DFT results

formula & space group & method & remark & energy of formation [eV/atom] \\
\hline
tetragonal In4PAs2Sb & I-42m & r2SCAN+D3(BJ) & - & -0.32 \\
Rb4OBr2 & I4/mmm & PBEsol+D3 & doubtful: it includes the strain energy of another functional's geometry & -1.75 \\
monoclinic SrGe2Br6 & C2/m & MS2 & doubtful: it includes the strain energy of another functional's geometry & -1.14 \\
orthorhombic FePd3Cu & Cmcm & DFT-LDA & doubtful: it includes the strain energy of another functional's geometry & -0.04 \\
orthorhombic Sc3PdO & Cmcm & r²SCAN & - & -1.69 \\
monoclinic Ag2InSe2S & Cc & r²SCAN & - & -0.34 \\
orthorhombic Sr3Cu2Ge3 & Cmcm & r²SCAN & - & -0.50 \\
RbAu2AsS4 & I222 & vdW-DF-C09 & doubtful: it includes the strain energy of another functional's geometry & -0.34 \\